Q: What does r2SCAN molecular dynamics give for one impact of a neutral 25 eV Ar atom on hydroxylated monoclinic HfO2(-111) with 2.3 terminal OH and 2.3 bridging OH per nm², after 4.6 exchanges per nm² of OH for Cl (normal impact, in-plane distance from the aim point 0.71 Å for Cl (height 1.5 Å) and 0.86 Å for Hf (depth 0.8 Å), sample at 0 K, depths referenced to the topmost host atom, negative outward) (remark: one trajectory, not a mean)?
A: The total kinetic energy of the slab atoms after 1.2 fs is 0.00 eV, the total kinetic energy of the slab atoms after 7.1 fs is 0.00 eV, the total kinetic energy of the slab atoms after 13 fs is 0.02 eV, the total kinetic energy of the slab atoms after 19 fs is 0.55 eV, the total kinetic energy of the slab atoms after 24.2 fs is 4.13 eV and the total kinetic energy of the slab atoms after 27.2 fs is 8.01 eV.

Task: estimate the DFT-r2SCAN result for cleavage on the (01-12) plane of SiO2 (P3121) (α-quartz structure, cut between atomic planes 0.23 Å apart, with O outermost on one side and Si on the other) (remark: the indices depend on the axes' setting, which may be turned 180° about c from the usual one; on a k-mesh that may miss the band edges).
Answer: calculated band gap at a rigid opening of 1.4 Å 0.18 eV, calculated band gap at a rigid opening of 1.9 Å 0.00 eV, calculated band gap at a rigid opening of 2.6 Å 0.06 eV and calculated band gap at a rigid opening of 3.6 Å 0.10 eV